DFT results

HSE gives Hf₂ZrTiO₈ (Cmm2) a lattice constant a of 6.726 Å, a lattice constant b of 6.751 Å, a lattice constant c of 6.312 Å, a density of 7.232 g/cm³ and a mean distance to the nearest neighbour of 2.013 Å. GGA-PBEsol gives Li₃AgBr₃I (Cm) a mean electron mass of 0.35 electron masses. r2SCAN+D3(BJ) gives ZrTiTe₄ (C2/m) (under 2 GPa) a lattice constant a of 14.48 Å, a lattice constant b of 3.823 Å, a lattice constant c of 6.654 Å, a density of 6.579 g/cm³, a mean distance to the nearest neighbour of 2.788 Å and a shortest distance from Ti to its first shell of neighbours of 2.774 Å. Stillinger-Weber (force field) predicts that Cd4Hg2Se2TeS3 (C2) has a shear modulus (Hill average) of 27.98 GPa, a Young's modulus (Hill average) of 71.88 GPa, a highest zone-centre vibration of the computed cell of 356.3 cm⁻¹, an energy of mixing from Cd2HgSeTe2 and Cd2HgSeS2 in the Imm2 structure of 17.82 meV/atom, a Poisson's ratio (Hill average) of 0.285 and a longitudinal speed of sound in a polycrystal of 3.857 km/s. PET-OMAD-S (machine-learned potential) predicts that Rb₂TeO₃ (P321) (-0.75% (0001) biaxial strain) has a lowest optical phonon at the zone centre (negative if imaginary) of 56.10 cm⁻¹. HSE03 predicts that Sr₂PtAgN (P4/mmm) has a calculated band gap of 0.00 eV. HSE gives Cd₄S₂SeTe (Amm2) a calculated band gap of 1.20 eV. GGA-PBEsol predicts that Cd₂Zn₃S₄Se (I4̄m2) has a calculated smallest direct gap of 1.206 eV. LAK predicts that Ta₂NbMo₃ (R3̄m) (in the Hf₂NbMo₃ lattice) has a calculated band gap of 0.00 eV. optB88-vdW gives Ga₄P₂AsSb (P4̄m2) (in the In₄P₂AsSb lattice) a calculated band gap of 0.00 eV. r2SCAN+D3(BJ) gives bixbyite In2O3 (Ia-3) (+1.5% biaxial strain in the (111) plane) a mean electronic relative permittivity of 4.375 and a long-wavelength refractive index (mean over directions) of 2.092. Experiment gives unstrained In2O3 (Ia-3) an electronic permittivity of 3.95 and a refractive index of 1.95 (at 1250 nm). DFT-LDA gives HfNbV₂C₄ (Pmm2) (in the HfNbTi₂C₄ lattice) a density of states within about 0.2 eV of the Fermi level of 0.460 states/eV per atom. r2SCAN+SOC gives CuAuZnPbSe₄ (I4̄) a calculated band gap of 0.00 eV. GGA-PBEsol gives CsCaP (P4/nmm) (-1% (001) biaxial strain) a lowest optical phonon at the zone centre (negative if imaginary) of 50.65 cm⁻¹, a mean electronic relative permittivity of 6.030, a long-wavelength refractive index (mean over directions) of 2.456 and a birefringence (extraordinary less ordinary index) of 0.002. GGA-PBEsol predicts that Lu₃CuAg₂O₆ (C2/m) has a mean electronic relative permittivity of 5.358 and a long-wavelength refractive index (mean over directions) of 2.315. vdW-DF3-opt1 predicts that half-Heusler TaPtGa has a volume of 18.1 Å³ per atom.